Simulation summary

Ca3Zn2Ga2 [Immm] was studied in r2SCAN meta-GGA, where its E_f equals -0.43 eV atom⁻¹.